DFT-PBEsol gives Rh2Ni2LaSi (space group Cmmm) an intrinsic (phonon-limited) resistivity along the easy transport direction at room temperature of 15.60 μΩ-cm, a ratio of the resistivity along the least conductive direction to that along the most conductive of 1.48, a resistivity due to phonon scattering at 77 K, calculated with Ziman's formula of 3.24 μΩ-cm, a phonon-limited temperature coefficient of resistivity α (300 K) of 0.36 % per K, an electron momentum relaxation time at room temperature (Drude model) of 11.8 fs and a Drude plasma frequency ω_p from PBEsol of 4.66 eV.

DFT-HSE06 predicts that Hg2BO3 (space group P-1) has a theoretical minimum direct band gap of 3.51 eV.

DFT-r2SCAN gives NbP (space group Fm-3m) an enthalpy of formation of -0.71 eV/atom.

the Bethe-Salpeter equation (on r2SCAN's bands) predicts that Cs2TiCl6 (space group Fm-3m) has a total oscillator strength per unit volume of the lowest-energy bright exciton of 0.68 per nm³, a ΔE_ST of 179.4 meV, a lowest singlet exciton binding energy from the Bethe–Salpeter equation of 1.914 eV and an energy offset ΔE of the lowest optically bright exciton from the lowest singlet state of 413 meV.